{"compound": "Co4Fe5Si3", "space_group": "Imm2, #44", "method": "r2SCAN meta-GGA", "density of electronic states g(E) within roughly 0.4 eV on either side of the Fermi level [states/eV per atom]": 0.349, "spin polarization around the Fermi energy [%]": 19.83, "max. atomic spin moment m_s [Bohr magnetons]": 2.926}
{"compound": "CoTaSe5", "space_group": "Cmcm, #63", "system": "with the lattice vectors of TaCoTe5", "method": "HSE03", "max. atomic spin moment m_s [Bohr magnetons]": 2.098}
{"compound": "Cr9W4", "space_group": "R-3m, #166", "method": "SG4", "density of electronic states g(E) within roughly 0.4 eV on either side of the Fermi level [states/eV per atom]": 1.126}
{"compound": "TaNbAsSb", "space_group": "Cm", "method": "DFT (PBEsol)", "formation energy [eV per atom]": -0.38}
{"compound": "PbBeNa2P2", "space_group": "P3m1, #156", "system": "(0001) in-plane biaxial strain of -3%", "method": "r2SCAN meta-GGA", "average volume per atom [Å^3/atom]": 20.8}
{"compound": "Ti2W3Ta3", "space_group": "Immm, #71", "method": "EAM (force field)", "average volume per atom [Å^3/atom]": 17.1}
{"compound": "Y2TeS", "space_group": "R3m, #160", "method": "BEEF-vdW", "average volume per atom [Å^3/atom]": 25.2}
{"compound": "YGaSnSi", "space_group": "P4/mmm", "system": "+1% biaxial strain in the (110) plane", "method": "r2SCAN meta-GGA", "E_strained − E_unstrained [meV atom⁻¹]": 1.761, "⟨σ_∥⟩ (tension positive) [GPa]": 1.285}